formula	case	theory	energy of the transition state relative to the gas-phase reactant [eV]
reaction Rh(EtCp)(chd)* → Rh(cyclo[C(CHCH3)CHCHCHCH])(chd)* + H* on Rh(100)	chd: 1,3-cyclohexadiene	RPBE//rev-vdW-DF2	0.58